Calculated properties

Cu2SbTe2 in P63/mmc / r2SCAN+rVV10 / free-carrier plasma energy without interband screening 3.88 eV / lowest volume plasmon energy Ep 16.64 eV / localized surface plasmon resonance quality factor −ε1/ε2 at 633 nm 0.42 / total solar absorptance of an opaque surface 34 % / T_lum (film thickness 10 nm) 18 % / hyperbolic spectral bandwidth Δ(ħω) 0.00 eV
Zr6BAs2 in P-62m / r2SCAN / free-carrier plasma energy without interband screening 2.31 eV / minimum principal-axis bare plasma energy ħω_p,min 1.34 eV / lowest volume plasmon energy Ep 18.36 eV / total solar absorptance of an opaque surface 45 % / T_lum (film thickness 10 nm) 22 % / hyperbolic spectral bandwidth Δ(ħω) 0.07 eV
Y4Bi3Te in I4/mmm / r2SCAN+rVV10 / free-carrier plasma energy without interband screening 3.36 eV / minimum principal-axis bare plasma energy ħω_p,min 3.25 eV / lowest volume plasmon energy Ep 0.87 eV / width of the transparency window above the plasmon 0.00 eV / total solar absorptance of an opaque surface 61 % / T_lum (film thickness 10 nm) 36 %
Sr2Pt8As in Amm2 / r2SCAN / free-carrier plasma energy without interband screening 3.53 eV / minimum principal-axis bare plasma energy ħω_p,min 2.74 eV / lowest volume plasmon energy Ep 12.52 eV / localized surface plasmon resonance quality factor −ε1/ε2 at 633 nm 0.34 / total solar absorptance of an opaque surface 37 % / T_lum (film thickness 10 nm) 24 %
Ba3In2Ga2Ge4 in P-3m1 / r2SCAN / free-carrier plasma energy without interband screening 2.64 eV / minimum principal-axis bare plasma energy ħω_p,min 1.47 eV / lowest volume plasmon energy Ep 11.41 eV / total solar absorptance of an opaque surface 56 % / T_lum (film thickness 10 nm) 28 % / hyperbolic spectral bandwidth Δ(ħω) 0.00 eV
TiNi4Al3 in P4/mmm / r2SCAN / free-carrier plasma energy without interband screening 4.99 eV / minimum principal-axis bare plasma energy ħω_p,min 4.81 eV / lowest volume plasmon energy Ep 17.39 eV / total solar absorptance of an opaque surface 46 % / T_lum (film thickness 10 nm) 24 % / hyperbolic spectral bandwidth Δ(ħω) 0.00 eV
TiV2Co in Immm / r2SCAN / free-carrier plasma energy without interband screening 4.67 eV / minimum principal-axis bare plasma energy ħω_p,min 3.98 eV / lowest volume plasmon energy Ep 10.20 eV / total solar absorptance of an opaque surface 39 % / T_lum (film thickness 10 nm) 15 % / hyperbolic spectral bandwidth Δ(ħω) 0.00 eV
SrMg9Pd3 in C2/m / r2SCAN / free-carrier plasma energy without interband screening 4.66 eV / minimum principal-axis bare plasma energy ħω_p,min 4.09 eV / lowest volume plasmon energy Ep 10.45 eV / localized surface plasmon resonance quality factor −ε1/ε2 at 633 nm 1.8 / total solar absorptance of an opaque surface 21 % / T_lum (film thickness 10 nm) 41 %
NbGaGe in Cmcm / r2SCAN / free-carrier plasma energy without interband screening 3.04 eV / minimum principal-axis bare plasma energy ħω_p,min 2.58 eV / lowest volume plasmon energy Ep 18.39 eV / total solar absorptance of an opaque surface 50 % / T_lum (film thickness 10 nm) 20 % / hyperbolic spectral bandwidth Δ(ħω) 0.00 eV
Li2Mg3Pt2Ga in P-4m2 / r2SCAN / free-carrier plasma energy without interband screening 6.11 eV / minimum principal-axis bare plasma energy ħω_p,min 5.38 eV / lowest volume plasmon energy Ep 6.72 eV / localized surface plasmon resonance quality factor −ε1/ε2 at 633 nm 2.3 / total solar absorptance of an opaque surface 24 % / T_lum (film thickness 10 nm) 50 %
TiCu5Zn2 in I4/mmm / r2SCAN / free-carrier plasma energy without interband screening 4.39 eV / minimum principal-axis bare plasma energy ħω_p,min 2.59 eV / lowest volume plasmon energy Ep 13.42 eV / total solar absorptance of an opaque surface 40 % / T_lum (film thickness 10 nm) 19 % / hyperbolic spectral bandwidth Δ(ħω) 0.00 eV
ZrRhGa in P63/mmc / r2SCAN / free-carrier plasma energy without interband screening 4.77 eV / minimum principal-axis bare plasma energy ħω_p,min 4.18 eV / lowest volume plasmon energy Ep 16.67 eV / localized surface plasmon resonance quality factor −ε1/ε2 at 633 nm 0.09 / total solar absorptance of an opaque surface 40 % / T_lum (film thickness 10 nm) 27 %
Sr2IrPdAl4 in Amm2 / r2SCAN / free-carrier plasma energy without interband screening 4.01 eV / minimum principal-axis bare plasma energy ħω_p,min 2.87 eV / lowest volume plasmon energy Ep 13.32 eV / localized surface plasmon resonance quality factor −ε1/ε2 at 633 nm 0.64 / total solar absorptance of an opaque surface 41 % / T_lum (film thickness 10 nm) 47 %
Ru2MoGa in Fm-3m / r2SCAN / free-carrier plasma energy without interband screening 2.54 eV / lowest volume plasmon energy Ep 15.83 eV / total solar absorptance of an opaque surface 42 % / T_lum (film thickness 10 nm) 10 % / absorptive part ε2 of the interband dielectric function averaged from 800 to 2500 nm 28
ZrIr6Al5 in Cmmm / r2SCAN / free-carrier plasma energy without interband screening 4.66 eV / minimum principal-axis bare plasma energy ħω_p,min 3.35 eV / lowest volume plasmon energy Ep 20.85 eV / total solar absorptance of an opaque surface 47 % / T_lum (film thickness 10 nm) 34 % / hyperbolic spectral bandwidth Δ(ħω) 0.00 eV
CaIrGaSn in C2/m / r2SCAN / free-carrier plasma energy without interband screening 4.44 eV / minimum principal-axis bare plasma energy ħω_p,min 3.24 eV / lowest volume plasmon energy Ep 14.10 eV / localized surface plasmon resonance quality factor −ε1/ε2 at 633 nm 0.23 / total solar absorptance of an opaque surface 45 % / T_lum (film thickness 10 nm) 35 %